{"formula": "monoclinic As7In8NiS32", "sg": "C2", "xc": "r2SCAN+rVV10", "remark": "the magnetic order is undecided", "net moment [μB/atom]": 0.02}
{"formula": "Ag2HgGeTe4", "sg": "I-4", "xc": "HSE06+D3", "net moment [μB/atom]": 0.00}
{"formula": "hexagonal CuZn7", "sg": "P-6m2", "xc": "r2SCAN+rVV10", "net moment [μB/atom]": 0.00}
{"formula": "ZnIn2SiN4", "sg": "I-42m", "xc": "r2SCAN meta-GGA", "net moment [μB/atom]": 0.00}